Computed values

TaVMn2 in Pmma
functional: r²SCAN
reflectance (450 nm): 55 %
reflectance (550 nm): 54 %
reflectance (633 nm): 54 %
reflectance (650 nm): 55 %

Fe4NiPt in Pmmm, orthorhombic
functional: r²SCAN
reflectance (450 nm): 57 %
reflectance (550 nm): 58 %
reflectance (633 nm): 58 %
reflectance (650 nm): 58 %

ZnSc6S4 in Cmcm, orthorhombic
functional: r²SCAN
reflectance (450 nm): 38 %
reflectance (550 nm): 47 %
reflectance (633 nm): 58 %
reflectance (650 nm): 58 %

YCuSn in P63/mmc, hexagonal
functional: r²SCAN
reflectance (450 nm): 34 %
reflectance (550 nm): 46 %
reflectance (633 nm): 59 %
reflectance (650 nm): 61 %

Ce3YN4 in Cmmm, orthorhombic
functional: r²SCAN
reflectance (450 nm): 24 %
reflectance (550 nm): 37 %
reflectance (633 nm): 26 %
reflectance (650 nm): 25 %

Ti2MoAu in P4/mmm, tetragonal
functional: r²SCAN
reflectance (450 nm): 55 %
reflectance (550 nm): 60 %
reflectance (633 nm): 57 %
reflectance (650 nm): 56 %

TmOsB4 in Pbam, orthorhombic
functional: r²SCAN
reflectance (450 nm): 41 %
reflectance (550 nm): 39 %
reflectance (633 nm): 38 %
reflectance (650 nm): 38 %

NiOBr in P4/nmm, tetragonal
functional: r2SCAN+U+rVV10
reflectance (450 nm): 66 %
reflectance (550 nm): 68 %
reflectance (633 nm): 69 %
reflectance (650 nm): 69 %

TiRuP in P-62m
functional: r²SCAN
reflectance (450 nm): 52 %
reflectance (550 nm): 54 %
reflectance (633 nm): 54 %
reflectance (650 nm): 54 %

Co2IrSi in F-43m, cubic
functional: r²SCAN
reflectance (450 nm): 56 %
reflectance (550 nm): 51 %
reflectance (633 nm): 45 %
reflectance (650 nm): 44 %

Sc3CuSi2 in Pnma, orthorhombic
functional: r²SCAN
reflectance (450 nm): 45 %
reflectance (550 nm): 51 %
reflectance (633 nm): 53 %
reflectance (650 nm): 54 %

HfPt2Zn in I4/mmm, tetragonal
functional: r²SCAN
reflectance (450 nm): 55 %
reflectance (550 nm): 55 %
reflectance (633 nm): 54 %
reflectance (650 nm): 53 %

Sc4Rh2Zn in R-3m, rhombohedral
functional: r²SCAN
reflectance (450 nm): 39 %
reflectance (550 nm): 40 %
reflectance (633 nm): 52 %
reflectance (650 nm): 53 %

CuIn2S4 in Fd-3m, cubic
functional: r²SCAN
reflectance (450 nm): 20 %
reflectance (550 nm): 15 %
reflectance (633 nm): 10 %
reflectance (650 nm): 10 %

ZrNi15Ge4 in P4/mmm
functional: r²SCAN
reflectance (450 nm): 53 %
reflectance (550 nm): 64 %
reflectance (633 nm): 68 %
reflectance (650 nm): 69 %

AgAuZn in P-6m2, hexagonal
functional: r²SCAN
reflectance (450 nm): 74 %
reflectance (550 nm): 81 %
reflectance (633 nm): 81 %
reflectance (650 nm): 80 %

FeCo5Al4 in P4/mmm, tetragonal
functional: r²SCAN
reflectance (450 nm): 50 %
reflectance (550 nm): 52 %
reflectance (633 nm): 51 %
reflectance (650 nm): 51 %

Y4GeTe3 in I4/mmm
functional: r2SCAN+rVV10
reflectance (450 nm): 31 %
reflectance (550 nm): 30 %
reflectance (633 nm): 30 %
reflectance (650 nm): 30 %

ZrPt4 in Imma
functional: r²SCAN
reflectance (450 nm): 57 %
reflectance (550 nm): 59 %
reflectance (633 nm): 59 %
reflectance (650 nm): 59 %

MgPd5P in P4/mmm
functional: r²SCAN
reflectance (450 nm): 56 %
reflectance (550 nm): 60 %
reflectance (633 nm): 62 %
reflectance (650 nm): 61 %

Sc2HfIr3Ge3 in Amm2, orthorhombic
functional: r²SCAN
reflectance (450 nm): 43 %
reflectance (550 nm): 43 %
reflectance (633 nm): 50 %
reflectance (650 nm): 50 %

ScPdCuAl in F-43m
functional: r²SCAN
reflectance (450 nm): 31 %
reflectance (550 nm): 45 %
reflectance (633 nm): 67 %
reflectance (650 nm): 68 %

Pd5In2Ge in Pbam, orthorhombic
functional: r²SCAN
reflectance (450 nm): 47 %
reflectance (550 nm): 54 %
reflectance (633 nm): 57 %
reflectance (650 nm): 57 %

SbTe2 in Cmce, orthorhombic
functional: r2SCAN+rVV10
reflectance (450 nm): 59 %
reflectance (550 nm): 61 %
reflectance (633 nm): 62 %
reflectance (650 nm): 62 %